- SrTiSi2O7 in Cmcm, Fe_Ti, 1 in 4: DSH theoretical largest Eg near the Fermi energy 5.864 eV, theoretical highest occupied to lowest unoccupied eigenvalue gap 5.864 eV, total magnetization of the cell 4 μB, largest single-site spin moment (m_max) 3.953 μB
- ordered Mg0.5Cd0.5S in P3m1, Ag_Cd (site 2 of 3), 1 in 9: hybrid DFT (HSE06) theoretical largest Eg near the Fermi energy 2.513 eV, theoretical highest occupied to lowest unoccupied eigenvalue gap 0.000 eV
- ordered SnS1.5Se0.25Te0.25 in Cm, neutral Se_S (site 1 of 4), 24-atom cell: hybrid DFT (HSE06) theoretical largest Eg near the Fermi energy 0.936 eV, theoretical highest occupied to lowest unoccupied eigenvalue gap 0.936 eV
- CaZnSi2N4 in I-4, neutral V_Ca, 40-atom cell: r²SCAN+D3(BJ)-ATM theoretical largest Eg near the Fermi energy 2.930 eV, theoretical highest occupied to lowest unoccupied eigenvalue gap 0.000 eV